LaPb₂KCl₈ in No. 47 by r²SCAN+rVV10 => mean Bader basin volume (K) 19.6 Å³, mean Bader basin volume (Pb) 23.8 Å³, mean Bader basin volume (La) 20.6 Å³, mean Bader basin volume (Cl) 30.4 Å³
InNbTa₂ in No. 123 by r2SCAN meta-GGA => mean Bader basin volume (Ta) 18.6 Å³, mean Bader basin volume (Nb) 16.6 Å³, mean Bader basin volume (In) 21.2 Å³